{"formula": "a-InGaZnO₄ functionalized with OH at 6.9 groups/nm²", "case": "surface O atom (bonded to Ga, and to Ta of the adsorbate; 1.0 Å below the adsorbate-free surface's top heavy atom) beside reacted TaCl5 (split into Cl4Ta (on In and O) and Cl (on Ga)), coverage = 0.86/nm2", "xc": "r²SCAN+rVV10", "remark": "one small patch, and a learned potential made the glass; the surface is metastable, as it has a lower form; other products may be lower", "O–Ga bond length [Å]": 1.90, "distance from surface O to the bonded Ta atom of the adsorbate [Å]": 1.86}